Calculated properties

## Al3MoSi2O10 [Pm]
r2SCAN results
formation energy: -2.94 eV per atom

## NbGe6 [P6/mmm]
r2SCAN results
formation energy: 0.29 eV per atom

## Ti3Ru2Ir3Si2O20 [Cmmm]
r²SCAN+U results
formation energy: -2.12 eV per atom

## FePdSi [Pnma]
r2SCAN results
formation energy: -0.35 eV per atom

## ScSbSe2 [P21/m]
r²SCAN+rVV10 results
formation energy: -1.25 eV per atom

## Mn2GeSe5 [R-3m]
r²SCAN+rVV10 results
formation energy: -0.57 eV per atom

## Cr5B [Pmmn]
r2SCAN results
formation energy: -0.12 eV per atom

## BaCu3 [P-3], no spin
r2SCAN results
formation energy: 0.06 eV per atom

## Ag5SbPON [P21]
r²SCAN+rVV10 results
formation energy: -0.20 eV per atom

## K2Cu4Co2S5 [I4/mmm]
r2SCAN results
formation energy: -0.60 eV per atom

## Sr2FeCo2NiP4 [P-4m2]
r2SCAN results
formation energy: -0.85 eV per atom

## Mg3Co3In4 [Im-3m]
r2SCAN results
formation energy: 0.11 eV per atom

## ZnGeSiO5 [C2/c]
r2SCAN results
formation energy: -2.17 eV per atom

## GeAs [I4mm], no spin
r²SCAN+rVV10 results
formation energy: 0.06 eV per atom

## Mg3O2(SeO3) [P21/c]
r²SCAN+rVV10 results
formation energy: -2.23 eV per atom

## ZrTi2Nb [Fm-3m]
r2SCAN results
formation energy: 0.08 eV per atom